DFT results

Crystal; Symmetry; Theory; Remark; Result
BaIn₄; I4/mmm, No. 139; r2SCAN meta-GGA; -; "states at the Fermi level per eV per atom of its element (Ba 5d) 0.16; states at the Fermi level per eV per atom of its element (In 5s) 0.031; states at the Fermi level per eV per atom of its element (In 5p) 0.16"
MgAu₅Te; P4/mmm, No. 123; r2SCAN meta-GGA; -; "nearest neighbours (Au–Au) 2.88 Å; nearest neighbours (Mg–Au) 2.88 Å; nearest neighbours (Au–Te) 2.97 Å"
Ba₂Cu₂SeSF₂; P4mm, No. 99; r2SCAN meta-GGA; -; "mean Bader charge (Ba) 1.57 e; mean Bader charge (Cu) 0.39 e; mean Bader charge (Se) -1.08 e; mean Bader charge (S) -1.15 e; mean Bader charge (F) -0.85 e"
ZrPdGa5; P4/mmm; r2SCAN meta-GGA; metallic, and in good metals electrons carry most of the heat; "bulk over shear modulus 2.86; longitudinal sound speed 4.55 km/s; transverse sound speed 2.22 km/s; mean sound speed 2.49 km/s; Debye temperature 287 K; minimum lattice thermal conductivity 0.75 W/(m K)"